Calculated properties

diamond cubic silicon [Fd-3m], Au_Si–Se_Si pair, ground-state structure at each charge state q / DD-r²SCAN / defect relaxation volume for q = 0: 8.3 Å^3 / minimum dE_f/dε over defect orientations for biaxial tensile strain in the (001) plane, charge state 0: -110 meV/% / largest (most positive or least negative) strain derivative of the formation energy among defect orientations, (001) biaxial tension, q = 0: -43 meV/% / dE_f/dε for uniaxial stress ∥ [110] (ε > 0 in tension, q = 0, min. over orientations): -74 meV/% / strain derivative of the defect formation energy for uniaxial stress along [110] (tensile strain positive), charge state 0, maximum over defect orientations: 8 meV/%
a-GaZnO (Ga:Zn = 5:1), O atom (bonded to 2 Ga and 2 Zn at 1.87 to 2.22 Å), pristine structure from quench run 5 / r²SCAN with semicore states (remark: such values missed their lab check; a learned potential made the glass; the sign means little, as η is near 1) / C_Q (e²qQ/h) of ¹⁷O: -3.34 MHz
cubic BAs [F-43m], Sb on B's site, net spin 1 μB at charge +1 and 0 μB at charge 0 / HISS (remark: this method missed its lab check) / (+/0) thermodynamic transition level above the valence band edge: 1.63 eV / (+/0) thermodynamic transition level below the conduction band edge: 0.52 eV
bare Rh(111) substrate, ordered monolayer of the alkyne C10H18 (R-C≡CH → RCC* + ½ H2, R = octyl), 2-molecule cell, 4.6 molecules/nm² / rev-vdW-DF2 (remark: this kind of calculation missed its lab check; such changes were mostly too negative) / ΔWF upon coating: -1.46 eV
isolated Mo atom dissolved in sp²-bonded a-BN, q = 0, average of the lowest-energy sites of the cells / DD-PBE0 on r²SCAN geometries (remark: not checked against measurements; the glass is a bond-switching model; the glass settled further in some cells) / solution energy with a gas-phase Mo atom as reference: -2.72 eV
(101) surface of α-cristobalite SiO2 with 4.9 Q³ silanols per nm², reaction O-H* + SiHMe(OEt)2 → O-SiHMe(OEt)* + EtOH (first ligand exchange), simulation box cross-sectional area: 1.63 nm2 / HSE06-D3(BJ)//r²SCAN+rVV10 with a CCSD(T) cluster correction (remark: r2SCAN+rVV10 missed its lab check on barriers) / E_act (adsorbed reactants → TS): 1.28 eV / TS energy relative to isolated reactants: 0.21 eV / reverse barrier height measured from the adsorbed product state: 1.32 eV / largest energy rise from any state to any later state along the reaction coordinate, including product desorption: 1.28 eV
adsorbate-free Cu(111), Al atom (bonded to O and 2 C, and to 2 Cu of the surface) of intact adsorbed AlMe2(OiPr), surface concentration Γ = 0.67 nm⁻² / r²SCAN on r²SCAN+rVV10 geometries / ground-state Bader charge of Al: 2.23 e / Q_Bader of Al (final state, incl. core-hole charge): 1.89 e / change in adsorbate Bader electron population from the ground state to the core-hole state (overestimates electron transfer): 1.01
h-boron nitride [P63/mmc], Al_B–B_N pair, expt. lattice, Q = +2 / r2SCAN meta-GGA / q_Bader(N) for one atom 3.4 Å from the defect center: -2.22 e / q_Bader(B) for one atom 3.5 Å from the defect center: 2.21 e / q_Bader(B) for one atom 3.6 Å from the defect center: 2.21 e
Ru(0001)-(2×2) with 0.25 ML of O in hcp sites, surface Ru atom (bonded to H and 9 Ru; 1.2 Å below the adsorbate-free surface's top heavy atom) beside reacted ZnEt2 (split into C2H5Zn (on Ru) and C2H5 (on Ru)), surface concentration Γ = 0.57 nm⁻² / r²SCAN+rVV10 (remark: other products may be lower) / internuclear distance of the ruthenium-hydrogen bond: 2.01 Å / shortest Ru–Ru bond length: 2.56 Å / maximum bond distance r_max(Ru–Ru): 2.72 Å
polar orthorhombic ZrO2 (space group Pca2₁), (011) orientation, +1% biaxial strain, uniform P reversal, +P → tetragonal → -P / r²SCAN+rVV10 / average volume per cation in the transition-state structure: 34.43 Å^3 / calculated E_g (at the transition state): 4.74 eV
Ru atom dissolved interstitially in amorphous CaMgSi2O6, E_F at midgap / r2SCAN meta-GGA (remark: not checked against measurements; a learned potential made the glass) / lowest-energy charge state: 2 e
α-alumina [R-3c], Hg_Al center, charge +2, spin 1/2, about C1 symmetry, nucleus: Hg with 6 O at 2.00 to 2.18 Å, part of the defect, 2.18 Å from the atom with the most spin / HSE06 hybrid DFT / net spin within the atom's Voronoi cell: 0.167 electrons / l = 0 projected spin population in the atom's PAW sphere: -0.018 electrons / PAW-sphere p spin population of the atom: -0.023 electrons / d-orbital spin population in the atom's PAW sphere: 0.195 electrons
Os (osmium) [P63/mmc], vacancy-assisted potassium migration, Os-site substitutional–vacancy pair, vacancy also on the Os site / RPBE on r²SCAN geometries (remark: the same calculation in r2SCAN missed its lab check on differences between solutes) / E_a for diffusion, equilibrium c_v: 4.59 eV / activation energy for diffusion with a frozen-in vacancy concentration: 1.52 eV
amorphous oxide with a metal composition of In:Ga:Zn = 1:3:2, Ga atom (with a share of the trapped electrons; neighbours O at 1.89, 1.89 and 1.91 Å; nearest metal Ga at 2.38 Å; 1.74 Å from the defect) at an O vacancy holding one H (charge -1; as H on metal; the missing O was bonded to 2 Ga and 1 Zn; nearest metals Ga at 1.5 Å, Ga at 1.7 Å, Zn at 2.3 Å, Ga at 3.2 Å and Ga at 3.3 Å) / LAK on r²SCAN geometries (remark: such values missed their lab check; a learned potential made the glass; metals trap two of the electrons, and in HSE06 such forms are almost never as stable as charge +1) / NQCC C_Q for Ga-71: -25.7 MHz / EFG asymmetry parameter η: 0.22
unfunctionalized (0001) face of hexagonal La2O3, C atom (bonded to H and 2 C, and to La of the surface; one of 2 alike) of intact adsorbed aniline, surface concentration Γ = 0.83 nm⁻² / PBEsol ΔSCF on r²SCAN+rVV10 geometries (remark: its lab check passed, but had no case like this; a little less sure, as it converged slowly) / BE(C 1s) relative to E_vac of the surface prior to adsorption (single-line experimental calibration): 289.72 eV
x = 1.5 composition of a-SiOₓ modeled by Si44O66, reaction Si-Si + HCl → Si-Cl + H-Si of one molecule with one Si-Si bond, for one 2.33 Å bond taken as typical, between an attacked Si with 3 O and 1 Si nearest neighbours and a leaving Si with 1 O and 3 Si at 104°, 108° and 114° to the bond / rev-vdW-DF2 on r²SCAN+rVV10 geometries (remark: not checked against measurements; the glass is a bond-switching model) / energy of the molecular precursor state relative to the gas-phase molecule plus the empty glass: -0.16 eV